First-principles data

Formula  System  Theory  Remark  Result
4H-SiC(0001̄) with each top C singly capped by H, 1.0 H per nm² of which are replaced by F  cell area 0.98 nm²  r²SCAN+rVV10  from a provisional projection; on the hexagonally stacked one of this polytype's two terraces  mean F-C ICOHP for added F bonded to 1 C -9.25 eV; ICOBI-derived mean bond order of F–C bonds formed by added F having 1 C in the first coordination shell 0.81
H interstitial near the interface of fully strained In₀.₅Ga₀.₅P on GaAs(001)  site 4.2 Å into the GaAs layer from interface 1, +1 charge state bonded to 1 As + 1 Ga, -1 charge state bonded to 1 Ga  HISS  one site in one model; a metastable level in HSE06; the same calculation in HSE06 missed its lab check  ε(+1/0) − E_VBM, GaAs 1.41 eV; ε(0/-1) − E_VBM, GaAs 0.67 eV
bare amorphous Al2O3  ligand transfer O* + NbCl5 → O-NbCl4* + Cl*, which hands Cl to a top Al atom (originally bonded to 3 O), 1.11 nm² cell  HSE06-D3(BJ)//r²SCAN+rVV10  not checked against measurements; a ligand has nearly transferred in the adsorbed state; one patch of a glass that a learned potential made  adsorption energy of the reactant in the initial state, negative when bound -3.01 eV
bare AlN(10-10)  ordered monolayer of the carboxylic acid C12H24O2 (R-COOH → RCOO* + H*, R = undecyl, H* on a surface anion), 2.59 molecules per nm², 2 per cell  optB88-vdW on rev-vdW-DF2 geometries  this kind of calculation missed its lab check; such changes were mostly too negative  ΔWF upon coating (vacuum-level offset, band bending not included) -1.45 eV
c-diindium trioxide  (Mg_In + Zr_In) complex, charge 0, on the In site with 6 O at 2.18 Å and the In site with 6 O at 2.13 to 2.23 Å, atom: Mg with 6 O at 2.11 to 2.23 Å, part of the defect  HSE06 ΔSCF on r²SCAN geometries  such values missed their lab check, which had only other elements; the frozen core may make Mg's shifts 10 to 20% too large  Mg 2p core-level binding energy shift relative to substitutional Mg on the In site in charge state -1 0.50 eV
V_O+H near the a-Al₂O₃/SnO(001) interface  distance from interface 1 into the SnO: 2.7 Å  r²SCAN+rVV10  one site in one model; includes a wider rearrangement of the stack; the passivant doesn't stay bonded at the defect; not checked against measurements  E_bind of H (isolated-atom reference, positive = stable against loss of the atom), same charge +2 with and without the atom 2.17 eV
Al₂SiO₅ glass  reaction Al-O + NH3 → Al-NH2 + H-O of one molecule with one Al-O bond, averaged over 2 representative bonds  r²SCAN on r²SCAN+rVV10 geometries  the same calculation in r2SCAN+rVV10 missed its lab check on reaction energies; a learned potential made the glass; the search is unsure in glasses with a metal; at some sites the attacked bond doesn't fully break  energy of the product minus that of the free molecule plus the empty glass 2.20 eV
gas-phase dissociative electron attachment e⁻ + IrCp(CO)(thf) → IrCp(thf)⁻ (as loosely held pieces) + CO  thf: tetrahydrofuran  r²SCAN-D4//ωB97X-D3(BJ)  not checked against measurements; a ground state's spin is unsure  thermodynamic threshold energy at 0 K 2.81 eV